DFT results

According to DFT-r2SCAN, neodymium zirconate (Fd-3m) (element: Zr) has a field gradient Vzz at Zr of 13.29 10²¹ V/m², an asymmetry η of the gradient at Zr of 0.00, a quadrupole coupling of ⁹¹Zr of 56.55 MHz and a frequency of ⁹¹Zr's highest NQR line of 16.96 MHz.
According to DFT-r2SCAN, a (102)-oriented BaCoGa6 surface (P4/mmm) has a work function of 3.92 eV.